Simulation summary

At the transition-state theory on ωB97M-V//r²SCAN+rVV10 (no better than guessing on published processes) level, the initial uptake of GeH4 with no inhibitor on Si0.5Ge0.5(100)-(2×1), with one H on each dimer atom versus amorphous SiO2 with 4.1 OH per nm² (P_prec = 10 Pa) (remark: r2SCAN+rVV10 missed its lab check on sticking probabilities; first steps on ideal surfaces, not a film's selectivity; one patch of a glass that a learned potential made; the reference surface relaxed to a lower form; the slab has a lower form; this approach missed its lab check on selectivity) shows a log10 of the uptake rate on H-terminated SiGe over that on SiO2 (400 °C) of -4.1, a log10 of the uptake rate on H-terminated SiGe over that on SiO2 (500 °C) of -3.4 and a log10 of the uptake rate on H-terminated SiGe over that on SiO2 (600 °C) of -2.9.